Calculated properties

Formula & Symmetry & Method & Remark & Enthalpy of formation [eV per atom] \\
\hline
Nb2Si3C5 & P3m1 & HSE & - & 0.04 \\
silver thioaluminate (AgAlS2) & P3m1 & r²SCAN & - & -0.85 \\
Cd6Te7Zn & R3m & DFT-LDA & - & -0.37 \\
ordered Mg0.4Zn0.4Cd0.2S0.4Te0.6 & Cm & r²SCAN & - & -0.88 \\
HfRu4VN6 & P3m1 & PET-OMat-S (machine-learned potential) & - & -0.07 \\
ordered AlAs0.875Sb0.125 & P-4m2 & DFT-LDA & - & -0.41 \\
MgZn2Te3 & C2221 & DFT-LDA & doubtful: it includes the strain energy of another functional's geometry & -0.41 \\
FrLuSe2 & P63/mmc & r2SCAN+SOC & - & -1.91 \\